We ran r2SCAN+U on WV2RbO8 (space group C2/m) and found that its average Bader charge of Rb is 0.91 e, its average Bader charge of V is 2.27 e, its average Bader charge of W is 3.09 e and its average Bader charge of O is -1.07 e. When Pu2CeRb3Te6 (space group C2/m) is calculated with r2SCAN+rVV10, the average Bader charge of Rb is 0.78 e, the average Bader charge of Ce is 1.72 e, the average Bader charge of Pu is 1.63 e and the average Bader charge of Te is -1.22 e. When Sr4Si23 (space group Pm-3n) is calculated with r²SCAN, the average Bader charge of Sr is 1.41 e and the average Bader charge of Si is -0.24 e. We ran r²SCAN on RhCoSrP2 (space group I-4m2) and found that its average Bader charge of Sr is 1.44 e, its average Bader charge of Co is 0.25 e, its average Bader charge of Rh is -0.34 e and its average Bader charge of P is -0.67 e. When ordered Hf0.5Ti0.5NbC2 (space group P2/m) is calculated with r²SCAN, the average Bader charge of Hf is 2.03 e, the average Bader charge of Ti is 1.78 e, the average Bader charge of Nb is 1.88 e and the average Bader charge of C is -1.89 e. When Sn2La5Ge2 (space group Cmce) is calculated with r²SCAN, the average Bader charge of La is 1.35 e, the average Bader charge of Sn is -1.75 e and the average Bader charge of Ge is -1.64 e. When Ga4Pt3NiY2 (space group P-4m2) is calculated with r²SCAN, the average Bader charge of Y is 1.84 e, the average Bader charge of Ni is -0.26 e, the average Bader charge of Pt is -1.59 e and the average Bader charge of Ga is 0.33 e. We ran r²SCAN on NaMg2(SeO3)2(OH) (space group Pnma) and found that its average Bader charge of Na is 0.89 e, its average Bader charge of Mg is 1.77 e, its average Bader charge of H is 0.59 e, its average Bader charge of Se is 2.05 e and its average Bader charge of O is -1.30 e. We ran r²SCAN on InRhRu2Sc4 (space group R-3m) and found that its average Bader charge of Sc is 1.50 e, its average Bader charge of Ru is -1.73 e, its average Bader charge of Rh is -1.68 e and its average Bader charge of In is -0.87 e. We ran r²SCAN on Al2Au2Cu5 (space group C2/m) and found that its average Bader charge of Cu is -0.25 e, its average Bader charge of Au is -1.04 e and its average Bader charge of Al is 1.66 e. We ran r²SCAN on LiPt2CdGa2 (space group P-3m1) and found that its average Bader charge of Li is 0.86 e, its average Bader charge of Pt is -1.23 e, its average Bader charge of Cd is 0.44 e and its average Bader charge of Ga is 0.57 e. When ZnTi2N (space group R-3m) is calculated with r²SCAN, the average Bader charge of Ti is 1.44 e, the average Bader charge of Zn is -0.97 e and the average Bader charge of N is -1.91 e. We ran r²SCAN on Mg5ZnIn (space group P4/mmm) and found that its average Bader charge of Mg is 1.12 e, its average Bader charge of Zn is -2.87 e and its average Bader charge of In is -2.75 e. We ran r²SCAN on U3SrK4O12 (space group Im-3m) and found that its average Bader charge of K is 0.87 e, its average Bader charge of Sr is 1.64 e, its average Bader charge of U is 2.99 e and its average Bader charge of O is -1.17 e. When SrCaPd2Al4 (space group Amm2) is calculated with r²SCAN, the average Bader charge of Sr is 1.33 e, the average Bader charge of Ca is 1.39 e, the average Bader charge of Pd is -3.08 e and the average Bader charge of Al is 0.86 e. When InZn4Pt5 (space group P4/mmm) is calculated with r²SCAN, the average Bader charge of Pt is -0.71 e, the average Bader charge of Zn is 0.67 e and the average Bader charge of In is 0.85 e.